| Crystal | Symmetry | System | Theory | Remark | Result |
|---|---|---|---|---|---|
| OH⁻ attack on a Si(GeH3)2F-GeH3 cluster representing SiGe with Si–Ge bond rupture in aqueous medium | - | 3 additional explicit H₂O, etchant at 1 mol L⁻¹, associative reaction path | LC-ωPBE-D3(BJ)/SMD//B3LYP-D4 | this method missed its lab check; no saddle was found, so a constrained structure stands in for it | Gibbs energy of the second transition state relative to the separated reactants (Si-Ge breaks, 25 °C) 15.6 kJ/mol |
| the reaction Mo(NH3)I* → Mo(NH2)I* + H* on Mo/N-terminated β-Mo2N(001) | - | - | harmonic transition-state theory on rev-vdW-DF2 | this method missed its lab check on barriers | log10 of the forward rate constant in s⁻¹ (200 °C) 5.1; log10 of the forward rate constant in s⁻¹ (300 °C) 6.3; log10 of the forward rate constant in s⁻¹ (400 °C) 7.1 |
| zinc-blende GaAs | - | N interstitial, charge 0, spin 1/2, about C2v symmetry, nucleus: Ga with 4 As at 2.41 to 2.44 Å, 2.41 Å from the atom with the most spin, mean of 2 alike | r²SCAN on HSE06 geometries | the isotropic part lacks core polarization; in a test radical the isotropic part was over 25% off the all-electron value | isotropic ⁶⁹Ga hyperfine coupling a -32.6 MHz; axial ⁶⁹Ga hyperfine coupling b (A∥ = a + 2b) -2.92 MHz |
| gaseous SiCl3I⁺ | - | doublet, cation of: trichloroiodosilane | ωB97X-D3(BJ) | - | zero-point energy 0.178 eV; lowest harmonic wavenumber 63 cm-1; highest harmonic wavenumber 708 cm-1 |
| CsCl-type IrAl(110) with one adsorbed Cl atom per cell | - | 101 Å² surface cell | PBEsol with spin–orbit coupling + Boltzmann transport | the same calculation in r2SCAN missed its lab check on pure metals; a wider cell would probably scatter more | diffuseness 1 - p of electron scattering (share of drift momentum lost, 0 if specular) 0.270; added resistivity times thickness per surface of a thick film (averaged over current directions) 11.73 μΩ cm nm; added resistivity times thickness per surface of a thick film (current along [001]) 5.13 μΩ cm nm; added resistivity times thickness per surface of a thick film (current along [1-10]) 18.16 μΩ cm nm; diffuse-scattering cross-section per defect 7.8 Å²; rise in resistivity times thickness over the clean surface's, scaled to one defect per nm² 3.37 μΩ cm nm |
| perovskite SrTiO3 with 4 Ca for Sr in 8 formula units | - | one quasi-random cell, (001) film clamped to the lattice of LaNiO3, space group Pm, pseudocubic axes a ≤ b, single domain at 0 K and fixed strain | DFT (LDA) | the same calculation in r2SCAN+rVV10 missed its lab check; the perovskite cell's tilts and polarity may come from its cation order; for one orientation of the dopants; the cell is polar, so this may be a frozen ferroelectric's response; r2SCAN+rVV10 missed a lab check of how strain shifts anatase's soft mode; omits the quantum motion that keeps real SrTiO3 non-polar | polarization induced by 1 MV/cm (normal to the film, in the softer sense) 6.03 μC/cm²; energy density stored at 1 MV/cm (normal to the film, in the softer sense) 3.31 J/cm³ |
| hydrogen interstitial (H_i) in a-In-Ga-Zn-O with In:Ga:Zn = 2:1:3 | - | model 7 (162 atoms/cell) | hybrid DFT (HSE06) | a learned potential made the glass; the activation energy is too high, to judge by measurements | long-range migration barrier from the deepest site (charge +1) 1.21 eV |
| cubic Y2O3 | - | Y-site Au, at the 24d position, 6 × O at ⟨d⟩ = 2.28 Å | DFT (r2SCAN) | the spin is unsure | unpaired electrons (charge +2) 0.0; unpaired electrons (charge +1) 1; unpaired electrons (charge 0) 0.0; unpaired electrons (charge -2) 0.0 |
| K + Tc system (two neutral atoms in free space) | - | lowest-energy electronic solution found, head-on encounter, energy as E_CM | scalar-relativistic Hartree-Fock | not checked against measurements | distance of closest approach (at 3000 eV) 0.3887 Å |
| amorphous In-Zn-O with In:Zn = 1:1 | - | In atom (neighbours O at 2.15, 2.16, 2.19, 2.20, 2.24 and 2.54 Å; nearest metal Zn at 3.18 Å; 3.71 Å from the defect) at interstitial H (charge +1; as a hydroxyl; nearest metals In at 2.5 Å, In at 2.7 Å, In at 2.7 Å, Zn at 2.8 Å and Zn at 2.9 Å) | r²SCAN ΔSCF | not checked against measurements; a learned potential made the glass; includes a lasting rearrangement of the glass; without the cell's charged background, about 0.2 eV higher per unit of positive charge | core-level In 3d binding-energy shift (relative to its element's mean in the defect-free film) 0.01 eV |
| interstitial O in amorphous In-Ga-Zn oxide (In:Ga:Zn = 1:3:2) | - | at a site where it rests at charge 0 as a peroxide ion, with O bonded to Ga at 1.87 Å, Zn at 2.13 Å, In at 2.46 Å, and O bonded to In at 2.18 Å, In at 2.26 Å | DD-PBE0 | a learned potential made the glass; not checked against measurements, and a related check on crystals missed; a single hole may be bound too weakly; one site in one model | transition level below conduction band (0/-1) 1.30 eV; transition level below conduction band (-1/-2) 2.06 eV; transition level above valence band (0/-1) 2.68 eV; transition level above valence band (-1/-2) 1.92 eV |
| amorphous Al2O3 with 7.2×10¹⁴ OH/cm² | - | reaction O-H* + AlMe3 → O-AlMe2* + CH4 (AlMe3 = trimethylaluminium) at a full inhibitor layer of (dimethylamino)trimethylsilane (bound by SiMe3(NMe2) + H* → SiC3H9* + C2H7N; 2.7 per nm²), less one molecule per cell,, 1.11 nm² supercell, gas pressure 10 Pa | transition-state theory on r²SCAN+rVV10 | not checked against measurements; one patch of a glass that a learned potential made; the slab has a lower form; with estimated vibrations | Arrhenius activation energy of the reaction from the adsorbed state (250 °C) 0.16 eV; log10 of the prefactor of the reaction from the adsorbed state in s⁻¹ (250 °C) 13.1; log10 of the rate constant of the reaction from the adsorbed state in s⁻¹ (250 °C) 11.5; log10 of the reverse rate constant in s⁻¹ (250 °C) -7.0; Arrhenius activation energy of desorption of the gaseous product (250 °C) 0.13 eV; log10 of the prefactor of desorption of the gaseous product in s⁻¹ (250 °C) 13.1 |
| Mo2NiB2 | Immm | r2SCAN structure, axes a < b < c | LAK | - | product ρλ of resistivity and mean free path (constant mean free path, along a) 17.2 ×10⁻¹⁶ Ω m²; product ρλ of resistivity and mean free path (constant mean free path, along b) 16.1 ×10⁻¹⁶ Ω m²; product ρλ of resistivity and mean free path (constant mean free path, along c) 18.0 ×10⁻¹⁶ Ω m²; product ρλ of resistivity and mean free path (constant mean free path, from the conductivity's mean over directions) 17.1 ×10⁻¹⁶ Ω m² |
| the reaction SiCl* → Cl* + Si* on Sc/Si-terminated ScSi(010) (axes c < a < b) | - | - | RPBE//rev-vdW-DF2 | not checked against measurements; a bond is so stretched that an adsorbate may be little more than its pieces; the program warned about an electronic state | reaction energy (each species adsorbed separately) -1.32 eV |
| p(2×2) asymmetric-dimer reconstruction of bare Si(100) | - | etch step SF6(g) → 3 F (each on 1 Si) + SF3 (on 1 Si) (SF6 breaking its S-F bond), surface unit cell of 1.18 nm² | r²SCAN+rVV10 | not checked against measurements | activation barrier (from the adsorbed state) 0.42 eV; transition-state energy (relative to the separated reactants) 0.16 eV; reverse barrier 8.53 eV; overall barrier (largest rise from any state to a later one) 0.42 eV |
| clean W(110) surface after uptake of 7.1 F atoms/nm² | - | removal of one surface atom as WF4(g), surface unit cell of 0.85 nm² | rev-vdW-DF2//r²SCAN+rVV10 | not checked against measurements; an upper bound | removal energy (at the easiest site found, with any ligands taken from the surface) 7.03 eV |
| cubic BP | - | B-site Fe | DD-RSH-CAM | - | distance from the Fe atom to its nearest neighbour, P (charge +1) 2.20 Å; displacement of the Fe atom from the lattice site (charge +1) 0.06 Å; distance from the Fe atom to its nearest neighbour, P (charge 0) 2.18 Å; displacement of the Fe atom from the lattice site (charge 0) 0.01 Å; distance from the Fe atom to its nearest neighbour, P (charge -1) 2.17 Å; displacement of the Fe atom from the lattice site (charge -1) 0.01 Å |
| hafnium-doped wurtzite AlN (12.5% of the cation sites) with 4.17% compensating cation vacancies | - | stress-free, single Al40Hf6N48 special quasirandom structure, collective polarization reversal through the hexagonal-BN-like intermediate | DFT (r2SCAN) | not checked against measurements | switching barrier 148.2 meV per formula unit; energy of the reversed state relative to the start, with the dopants left in place 3.5 meV per formula unit; spontaneous polarization (half the charge switched along c) 118.4 μC/cm² |
| bare TiSi2(001) in the C54 phase | - | HfCl4 adsorbed on a full inhibitor layer of acetic acid (bound by AcOH → C2H3O2* + H*; 3.2 per nm²), 1.57 nm² surface unit cell | transition-state theory on rev-vdW-DF2//r²SCAN+rVV10 | not checked against measurements; the slab has a lower form; with estimated vibrations | Arrhenius activation energy of molecular desorption (250 °C) 1.37 eV; log10 of the rate constant of molecular desorption in s⁻¹ (150 °C) 1.3; log10 of the rate constant of molecular desorption in s⁻¹ (250 °C) 4.4; log10 of the rate constant of molecular desorption in s⁻¹ (350 °C) 6.6 |
| Ge-Si bond breaking by HCl(aq) in SiGe modeled as a Ge(SiH3)(OH)2-SiH3 cluster | - | 1 M pre-complexed etchant, +3 explicit H2O, direct reaction, no adduct formed | ωB97M-V/SMD//B3LYP-D4 | this method missed its lab check | Gibbs energy of the reactant complex relative to the separated reactants (25 °C) 6.1 kJ/mol; Gibbs energy of the first transition state relative to the separated reactants (Ge-Cl forms and Ge-Si breaks, 25 °C) 142.8 kJ/mol; Gibbs energy of the intermediate relative to the separated reactants (with the bond broken and a new group on the center, 25 °C) 140.8 kJ/mol; Gibbs energy of the product complex relative to the separated reactants (25 °C) -30.6 kJ/mol |
| a 5-layer stack of BN in Ab Bc Cb Bc Ca stacking | - | sites lettered from the bottom, anions in capitals | rev-vdW-DF2 | not checked against measurements | mean electrostatic potential at layer 2's atoms minus layer 1's (from the bottom) 161.0 mV; mean electrostatic potential at layer 3's atoms minus layer 2's (from the bottom) 6.0 mV; mean electrostatic potential at layer 4's atoms minus layer 3's (from the bottom) 0.8 mV; mean electrostatic potential at layer 5's atoms minus layer 4's (from the bottom) 104.8 mV |
| otherwise H-covered Ge(001)-2×1, strained by −1.5% in its plane | - | reaction Cl* + H* → HCl(g) (recombinative desorption; both atoms leave one Ge atom) with both atoms from the first of two neighbouring top atoms that aren't dimerised (GeH-Cl and GeH-H), 2.48 nm² cell | HSE06-D3(BJ)//r²SCAN+rVV10 | not checked against measurements | reaction energy (to the separated products) 1.48 eV; reaction energy (to the adsorbed products, before desorption) 1.23 eV; desorption energy of the gaseous product 0.24 eV |
| bare Ir(111) | - | Cl atom (bonded to Al) of intact adsorbed AlMeCl2, coverage 0.98 per nm² | r²SCAN ΔSCF on r²SCAN+rVV10 geometries | its lab check passed, but had no case like this | core-level Cl 2p3/2 binding energy (from the Fermi level, calibrated to one measured line) 198.28 eV |
| gaseous (SiMe2O)3 | - | name: hexamethylcyclotrisiloxane | r²SCAN-D4//ωB97X-D3(BJ) | - | adiabatic ionization energy 8.83 eV |